Computed values

With LAK on r²SCAN geometries, we obtain for an In atom (bonded to 6 O; to 5 O without the defect; 2.87 Å from the defect) at interstitial H (charge -1; as a hydroxyl; nearest metals Zn at 2.5 Å, Zn at 2.7 Å, In at 2.8 Å, In at 2.8 Å and In at 2.9 Å) in amorphous In-Zn oxide (In:Zn = 5:1) (remark: such values missed their lab check, which had only other elements; a learned potential made the glass; it may ionize in a larger cell; metals trap two of the electrons, and in HSE06 such forms are almost never as stable as charge +1) a ¹¹⁵In quadrupole coupling C_Q (eQV_zz/h) of 305 MHz.

With DFT-PBEsol, we obtain for the band of the C-H stretch of CH3 bonded to C (mixed with the C-H stretch of CH2 bonded to C and Ga; one mode per cell) at the reacting site after the step O-H* + GaEt3 → O-GaEt2* + C2H6 on hydroxylated m-HfO₂(1̄11) with 2.3 terminal and 2.3 bridging OH groups per nm² (supercell cross-section 1.3 nm²) (remark: not checked against measurements; the product may have lower forms; rough, from few k-points) an in-plane IR intensity per cell (x + y) of 6.6 km/mol.

With r²SCAN+rVV10, we obtain for a freestanding GeO₂ thin film with (001) surfaces and 8 cation layers derived from the orthorhombic α-PbO₂-type structure (Pbcn) (indexed with a = 4.3 Å, b = 5.3 Å, c = 4.8 Å, no adsorbates) (remark: this method missed its lab check) a Δd_1,2/d_bulk (cation layers counted from the surface, average of both surfaces) of 0.6 %, a Δd_2,3/d_bulk (cation layers counted from the surface, average of both surfaces) of 0.5 % and a Δd_3,4/d_bulk (cation layers counted from the surface, average of both surfaces) of 0.0 %.

Calculations on sulfur replacing phosphorus complexed with sulfur replacing phosphorus (S_P–S_P) in gallium monophosphide (GaP) (+1 charge state, S = 1/2, near-C2v symmetry) with DD-PBE0 on HSE06 geometries (remark: this charge is never the stable one) yield an integrated spin density summed over all Ga sites of 0.52 electrons, an integrated spin density summed over all P sites of 0.28 electrons and an integrated spin density summed over all S sites of 0.20 electrons.

Calculations on the reaction MoH2Cp2* → MoH2(cyclo[CCHCHCHCH])(Cp)* + H* on Mo(110) precovered with 10.3 CO per nm² (cell cross-section 1.75 nm^2) with rev-vdW-DF2 (remark: the barrier may be far too high, as the path may not begin at the reactant's lowest pose) yield a C-H separation at the saddle point for the dissociating bond of 1.44 Å, a rigid-slab imaginary frequency at the first-order saddle point, given as a positive number of 928 cm⁻¹, a net Bader charge of the adsorbate at the transition state of -0.29 e and a ZPVE correction to the forward barrier height of -0.15 eV.

Calculations on a surface N atom (bonded to H and Si, and to W of the adsorbate; accepting an H bond from N, donating an H bond to N; level with the adsorbate-free surface's top heavy atom) beside the adsorbed product of the step N-W(NtBu)2(NMe2)* + NH3 → N-W(NtBu)2(NH2)* + HNMe2 (earlier: W(NtBu)2(NMe2)2 binds at N-H and loses NMe2 as HNMe2) on (0001) surface of β-Si₃N₄ with NH₂ and NH coverages of 6.0 and 6.0 nm⁻² (adsorbate coverage of 0.67 per nm²) with HSE06 ΔSCF on r²SCAN+rVV10 geometries (remark: its lab check passed, but had no case like this; the product may have lower forms) yield a N 1s core ionization energy (relative to the vacuum level of the surface with no adsorbate, calibrated using one experimental peak) of 401.05 eV and a N 1s chemical shift referenced to the substrate's own N 1s line of 0.61 eV.

With LC-ωPBE-D3(BJ)/SMD//B3LYP-D4, we obtain for the aqueous cleavage of the Sn-O bond of Sn(CH3)(OH)2-OSn(OH)2CH3 (a cluster model of a tin-oxo resist) by H2PO4⁻ (3 further explicit waters, etchant at 1 mol/L, a path on which the metal first binds the new group) (remark: this method missed its lab check; rough, as its top isn't a saddle; the metal has fewer neighbors than in many solids, so may react far more easily than its film; the metal may hold too few waters; ωB97M-V's barriers on metals are below measured ones; forms with a further bridge, which can be much lower, were left out) an activation free energy at 25 °C (largest rise from the reactants or any earlier minimum) of 23.5 kJ/mol and a log10 of the Eyring rate constant per bond (s⁻¹) at 25 °C and 1 M etchant of 8.7.

With r²SCAN+rVV10, we obtain for the band of the scissor of CH2 bonded to C and N (mixed with the antisymmetric deformation of CH3 bonded to C; 2 modes per cell) at the reacting site after the step O-H* + SiMe3(NEt2) → O-SiMe2(NEt2)* + CH4 on α-cristobalite SiO2(101) with 4.9 single silanols per nm² (1.6 nm² cell) (remark: such values missed their lab check in r2SCAN+rVV10; the product may have lower forms) a lowest harmonic normal-mode frequency within the band of 1501 cm⁻¹ and a highest harmonic normal-mode frequency within the band of 1509 cm⁻¹.

Calculations on the reaction Zn-O + H2 → Zn-H + H-O of one molecule with one Zn-O bond in amorphous Zn2SiO4 (at one 1.94 Å bond picked as typical, with the attacked Zn bonded to 4 O, and the leaving O to 1 Si and 2 Zn at angles of 101° and 134° to the bond) with r²SCAN+rVV10 (remark: a learned potential made the glass; other bonds change too; reducing the cations instead may be far more favourable) yield a ZPE of the transition state minus that of the free gas and the empty glass of 0.11 eV and a zero-point vibrational energy correction to the reaction energy (isolated molecule and bare glass as reactants) of 0.23 eV.

With rev-vdW-DF2, we obtain for an ordered monolayer of the phosphonic acid C8H19O3P (R-PO(OH)2 → RPO3H* + ½ H2, R = octyl) on bare (0001) surface of θ-TaN ending in an Ta layer (3.36 × 10¹⁴ molecules/cm², 1 per cell) (remark: this kind of calculation missed its lab check; such changes were mostly too negative; a packing that reacted further is lower, so the layer may not last) a work function difference (coated minus uncoated) of -3.03 eV.

Calculations on an O atom (bonded to 3 In and 1 Ga; 3.30 Å from the defect) at an O vacancy with two H 2.1 and 4.1 Å away (charge +2; as one H on metal and a hydroxyl; the missing O was bonded to 1 In and 2 Ga; the metals nearest to the vacant site are Ga at 2.4 Å, In at 2.5 Å, Ga at 2.6 Å, In at 3.2 Å and In at 3.3 Å) in amorphous In-Ga-Zn oxide (In:Ga:Zn = 3:2:1) with DFT-r2SCAN (remark: not checked against measurements; a learned potential made the glass; without the cell's charged background, about 0.2 eV higher per unit of positive charge; with the core hole its sign may differ) yield an initial-state O 1s core-level shift (CLS) from the mean O binding energy in the defect-free film of 0.85 eV and an initial-state ΔBE(O 1s) vs. the same atom without the defect of 0.27 eV.

Calculations on a Si atom (in Cl3Si; bonded to 3 Cl, and to O of the surface) of reacted SiHCl3 (split into Cl3HOSi (with OH from the slab, with no bond to the surface) and H (on Si)) on dimerized (100) face of Si₀.₅Ge₀.₅, each dimer carrying OH on its silicon atom and H on its germanium atom, with the OH groups zigzagging from side to side along the row (adsorbate coverage of 0.82 per nm²) with HSE06 ΔSCF on r²SCAN+rVV10 geometries (remark: not checked against measurements; one random arrangement of the alloy; other products may be lower) yield an EB(Si 2p3/2) − EB(Si 2p3/2 of gaseous SiHCl₃, site bonded to H and 3 Cl) of -1.32 eV.

Calculations on a bilayer of GaSe-type GaInS2 (S-Ga-In-S from the bottom) on HfSe2 sliding from AbC AbbA to AbC BccB stacking (registry given bottom first, anions in caps, strained to a shared lattice constant a) with r²SCAN+rVV10 (remark: not checked against measurements) yield an interlayer binding energy (in AbC AbbA stacking) of 16.38 meV/Å², a sliding barrier per unit cell out of AbC AbbA stacking of 22.53 meV per unit cell, a ΔE_slide/A out of AbC AbbA stacking of 1.872 meV/Å² and a ΔE_slide out of AbC BccB stacking of 8.59 meV per unit cell.

Calculations on the metal atom (of those within 4 Å) whose 1s level changes most at interstitial H (charge +1) in amorphous 4:2:3 indium-gallium-zinc oxide with LAK on r²SCAN geometries (remark: such values missed their lab check, which had only other elements; a learned potential made the glass; some sites aren't minima in HSE06; some sites include a lasting rearrangement of the glass) yield an unsigned ¹¹⁵In QCC (C_Q), avg. of 10 In sites of 194 MHz, a lower end of the range of ¹¹⁵In C_Q magnitudes at 10 indium sites of 39 MHz, a largest ¹¹⁵In NMR quadrupolar coupling magnitude C_Q among 10 sites where the atom in question is indium of 345 MHz, a variability (1 SD) in the magnitude of the ¹¹⁵In QCC (C_Q) across 10 In-occupied sites of 84 MHz and an average magnitude of C_Q = e²qQ/h for ¹¹⁵In over the 6 sites with In–O coordination number 5 of 198 MHz.

With DFT (LDA), we obtain for HfO₂:Ce (Pca2₁, Ce on 12.5% of cation sites) ((001) film, equibiaxial strain -2%, one SQS realization, cell contents Hf₂₈Ce₄O₆₄) (remark: not checked against measurements) a unit-cell dimension a of 5.114 Å, a b-axis lattice constant of 4.932 Å and a lattice constant c of 5.138 Å.

Calculations on the ligand transfer F* + BBr3 → Br* + BFBr2, which hands Br to a top Zr atom (originally bonded to 5 F and 3 O) on fluorinated monoclinic ZrO2(-111), with 18.0 F per nm² (1.33 nm² cell) with r²SCAN+rVV10 (remark: the starting site has a lower form; the surface is metastable, as it has a lower form) yield a new bromine–zirconium bond length in the product of 2.53 Å.

With ωB97X-D3(BJ), we obtain for the transition state of the gas-phase protolysis MoHCp(CO)3 + N2H4 → Mo(NH2NH)Cp(CO)3 + H2 (on the singlet potential energy surface) a magnitude of the imaginary vibrational frequency of 829 cm⁻¹, a Mo···H separation in the additional bonding contact between the reactants of 1.86 Å, a Mayer bond order for the additional inter-reactant Mo-H bond of 0.24 and a Hirshfeld group charge Q of the atoms originating from the first reactant of 0.04 e.

With DFT-r2SCAN, we obtain for interstitial O in amorphous In-Ga-Zn oxide (In:Ga:Zn = 2:3:1) (at a site where it rests at charge 0 as a peroxide ion, with O bonded to Ga at 1.90 Å, In at 2.16 Å, and O bonded to Ga at 1.94 Å, Zn at 2.18 Å) (remark: a learned potential made the glass; not checked against measurements, and a related check on crystals missed; a single hole may be bound too weakly; one site in one model; includes a lasting rearrangement of the glass) a (0/1-) level's depth below the conduction band minimum of 1.17 eV, a (1-/2-) level's depth below the conduction band minimum of 1.29 eV, a (0/1-) level relative to the valence band maximum of 0.32 eV and a (1-/2-) level relative to the valence band maximum of 0.20 eV.

With DFT-r2SCAN, we obtain for C on O's site next to interstitial H in HfZrO4 (Pc) (on the O site with 2 Hf + 2 Zr neighbours at a mean 2.19 Å, net spin 1 μB at charge -2 and 0 μB at charge -3, in a metastable form at charge -2) (remark: one charge is never the lowest (negative U); such values missed their lab check) a photoluminescence linewidth at 0 K for recombination of a conduction-band electron with the defect in charge state -2 of 0.49 eV.

With DFT-HSE06, we obtain for nitrogen replacing oxygen complexed with lithium at an interstitial site (N_O–Liᵢ) in zinc monoxide (ZnO) (charge +1, spin 1/2, about Cs symmetry, nucleus: Li with 3 O at 1.92 to 1.94 Å and 6 Zn at 2.38 to 2.48 Å, part of the defect, 2.45 Å from the atom with the most spin) a ⁷Li isotropic hyperfine coupling constant of -1.90 MHz, an axial component b of the ⁷Li hyperfine tensor (A∥ = A_iso + 2b) of 1.52 MHz, a ⁷Li quadrupole coupling constant (QCC) of -0.16 MHz and a N↑ − N↓ in the atom's Voronoi cell of 0.001 electrons.

With r²SCAN+rVV10, we obtain for a Cl atom (in AlCl2; bonded to Al; one of 2 alike) of the adsorbed product of the step AlCl3 → AlCl2* + Cl* on clean Ge(100)-p(2×2) with buckled dimers (adsorbate coverage of 0.78 per nm²) (remark: the product may have lower forms) an internuclear distance of the chlorine-aluminum bond of 2.10 Å and a z coordinate relative to the highest non-hydrogen atom of the slab without adsorbate of 3.3 Å.

With ωB97M-V/SMD//B3LYP-D4, we obtain for the second intermediate in the aqueous cleavage of the Si-N bond of Si(SiH3)2(NH2)-NHSiH3 (a cluster model of silicon-rich nitride) by F⁻ (3 further explicit waters, etchant at 1 mol/L, associative path; at this point: adduct) a Si-N WBO (bond to leaving group) of 0.39, an IAO partial charge of the central Si of 1.03 e, a q_IAO(leaving N) of -0.98 e and a WBI of the newly formed Si–F bond of 0.43.

With RPBE, we obtain for columbium carbide (NbC) (Fm3̄m, cubic) (tensile loading in the [111] direction, uniaxial stress state) (remark: past the first instability in r2SCAN) a true stress at 12.5% tensile strain of 46.0 GPa, a true stress at 15% tensile strain of 53.0 GPa, a true stress at 17.5% tensile strain of 58.9 GPa, a true stress at 20% tensile strain of 63.6 GPa, a true stress at 22.5% tensile strain of 67.0 GPa and a true stress at 25% tensile strain of 69.5 GPa.

With rev-vdW-DF2, we obtain for an ordered monolayer of the phosphonic acid C6H2F5O3P (R-PO(OH)2 → RPO3H* + ½ H2, R = pentafluorophenyl) on clean Au(111) (2.75 × 10¹⁴ molecules/cm², 1 per cell) (remark: this kind of calculation missed its lab check; such tilts were far too large; without the herringbone reconstruction) an inclination of the molecular tails to the surface normal of 21 °.